Calculated properties

According to DFT (PBEsol), HfMo2VC4 (P4/mmm) has a calculated band gap of 0.00 eV.

At the r2SCAN meta-GGA level, Cu3NbSe3Te (R3m) shows a calculated band gap of 1.35 eV.